Calculated properties

Yttrium diffusion via vacancies in Ti3SiC2 in P6_3/mmc (on the Si sublattice, in a pair with one Si vacancy) was studied in DFT-r2SCAN, where its Bader charge of Y (at the transition state) equals 0.70 e, its magnetic moment of Y (at the transition state) equals 0 μB, its relaxation volume (at the transition state) equals 12.0 Å³, its shortest Y-Ti distance (at the transition state) equals 2.54 Å, its shortest Y-Si distance (at the transition state) equals 2.72 Å and its shortest Y-C distance (at the transition state) equals 3.24 Å. an excess Y atom in non-crystalline Cu50Ta50 (relaxed from the largest voids, site-averaged) was studied in DFT-r2SCAN (remark: a learned potential made the glass), where its Bader charge of Y (at the easiest hop's saddle) equals 1.37 e, its Bader volume of Y (at the easiest hop's saddle) equals 14.2 Å³, its magnetic moment of Y (at the easiest hop's saddle) equals 0 μB and its distance from Y to its nearest atom (at the easiest hop's saddle) equals 2.57 Å. Within DFT-r2SCAN, yttrium diffusion via vacancies in Au in Fm-3m (on the Au sublattice, in a pair with one Au vacancy) is found to have a Bader charge of Y (at the transition state) of 1.92 e, a magnetic moment of Y (at the transition state) of 0 μB, a relaxation volume (at the transition state) of 3.5 Å³ and a shortest Y-Au distance (at the transition state) of 2.81 Å. Within DFT-r2SCAN, yttrium diffusion via vacancies in Ti2CN in I4_1/amd (ordered compound, not a random alloy, X_Ti–V_Ti pair (X = migrating atom)) is found to have a Bader charge of Y (in the lowest state) of 1.80 e, a magnetic moment of Y (in the lowest state) of 0 μB, a relaxation volume (in the lowest state) of 8.8 Å³, a shortest Y-N distance (in the lowest state) of 2.21 Å and a shortest Y-C distance (in the lowest state) of 2.25 Å.